Calculated properties

MoSi2-type Au₂Al [#139], +1.6% uniaxial strain along [110] by PBEsol => volume per atom 16.2 A^3/atom
AgAuS [P21/m], +2% biaxial strain in the (100) plane by r2SCAN+rVV10 => volume per atom 22.2 A^3/atom
ordered Cd₀.₂₅Zn₀.₇₅O [#166] by PET-OMat-S (machine-learned potential) => volume per atom 11.0 A^3/atom
Mo3In [Pm-3n] by PET-OMat-S (machine-learned potential) => volume per atom 16.7 A^3/atom
TaCuAl [Imma] by r2SCAN => volume per atom 14.3 A^3/atom
Ga1 In4 P2 Sb3 [#160], +0.8% biaxial strain in the (0001) plane by vdW-DF-cx => volume per atom 30.8 A^3/atom
Zr2TiSe6 [C2/m] by rev-vdW-DF2 => volume per atom 24.5 A^3/atom
Be2 Zr1 [#191] by PET-MAD-S 1.6 (machine-learned potential) => volume per atom 13.7 A^3/atom
Ba3 O1 S3 Se1 Si1 [#160] by r2SCAN => volume per atom 28.9 A^3/atom
ordered GaP₀.₆As₀.₄ [#8] by r2SCAN => volume per atom 21.2 A^3/atom
Au2 In1 Pd1 Sb2 [#115] by PBEsol => volume per atom 22.5 A^3/atom
SrPtH4 [Immm] by SevenNet-0 (machine-learned potential) => volume per atom 13.4 A^3/atom
SrCuSn [P4/nmm] by HISS+SOC => volume per atom 26.2 A^3/atom
ordered Mg₀.₅Cd₀.₅S [#156], -3% uniaxial strain along [1-100] by CHGNet 0.3.0+D3(BJ) (machine-learned potential) => volume per atom 23.6 A^3/atom
Ga2 Ge1 Zr1 [#139] by r2SCAN => volume per atom 17.3 A^3/atom
Ba1 Na2 S2 Se2 Sn1 [#5] by r2SCAN => volume per atom 28.4 A^3/atom